{"formula": "BaHfSb2O8", "sg": "C2/m", "case": "-1.5% biaxial strain in the (001) plane", "xc": "DFT (PBEsol)", "remark": "doubtful", "hole conductivity effective mass (directional harmonic mean) [m_0]": 2.875}
{"formula": "C4I2F6Te", "sg": "C2/c", "xc": "r2SCAN+D3(BJ)", "remark": "doubtful", "hole conductivity effective mass (directional harmonic mean) [m_0]": 6.793}
{"formula": "BaNb2O6 (barium metaniobate)", "sg": "Pmma", "case": "-1.6% biaxial strain in the (010) plane", "xc": "r2SCAN meta-GGA", "remark": "doubtful", "hole conductivity effective mass (directional harmonic mean) [m_0]": 2.050}
{"formula": "LiCuAlGaSe4", "sg": "Aem2", "xc": "DFT (PBEsol)", "remark": "doubtful", "hole conductivity effective mass (directional harmonic mean) [m_0]": 0.607}
{"formula": "W2Mo2SSe7", "sg": "P3m1", "xc": "GLLB-SC", "hole conductivity effective mass (directional harmonic mean) [m_0]": 1.284}
{"formula": "CuSn3Zn2O6", "sg": "Cmm2", "xc": "r2SCAN+D3(BJ)", "remark": "doubtful: the gap is so narrow that the bands may be inverted", "hole conductivity effective mass (directional harmonic mean) [m_0]": 0.682}
{"formula": "Sr2GeO2Se2", "sg": "C2/m", "case": "on the lattice of Sr2GeO2S2", "xc": "DFT (PBEsol)", "hole conductivity effective mass (directional harmonic mean) [m_0]": 0.738}
{"formula": "orthorhombic inverse perovskite Sr3SiO", "case": "+4.5% shear strain between [010] and [001]", "xc": "DFT (PBEsol)", "remark": "doubtful: the gap is so narrow that the bands may be inverted", "hole conductivity effective mass (directional harmonic mean) [m_0]": 0.160}